With r2SCAN+rVV10, we obtain for β-SbBr3 an effective mass of electrons of 1.00 m_0.